Simulation summary

When Sr3Sn2O7 (No. 63) is calculated with DFT (PBEsol), the energy of formation is -2.41 eV/atom.

We ran r2SCAN+D3(BJ)-ATM on InGaO2(11-20) (No. 166) (thickness t = 6.0 Å) and found that its electron affinity is 4.35 eV.

We ran r2SCAN meta-GGA on SrCa2Mg2Ga2 (No. 166) and found that its calculated band gap is 0.00 eV.

When BiIn2GaS6 (No. 11) is calculated with r2SCAN meta-GGA, the lattice constant a is 11.32 Å, the lattice constant b is 3.819 Å, the lattice constant c is 12.38 Å, the density is 4.872 g/cm³, the mean distance to the nearest neighbour is 2.480 Å and the β of the conventional cell is 116.8 °.

When Mg2Au3Bi (No. 123) is calculated with DFT (PBEsol), the density of states within about 0.2 eV of the Fermi level is 0.372 states/eV per atom.

When MgHg2Zn2Te5 (I-4m2) is calculated with PET-OMat-S (machine-learned potential) (remark: without LO-TO splitting), the top optical phonon is 267 cm-1.

We ran optB88-vdW on the Si(Bi) defect in SrBi2Al2O7 (No. 155) (substitution level 1/8) and found that its calculated gap between filled and empty levels is 1.282 eV.

When In5N4P(11-20) (No. 160) (thickness t = 3.6 Å) is calculated with r2SCAN meta-GGA, the mean distance to the nearest neighbour is 2.095 Å, the distance between the film's outermost nuclei is 3.192 Å and the shortest distance between two atoms is 2.047 Å.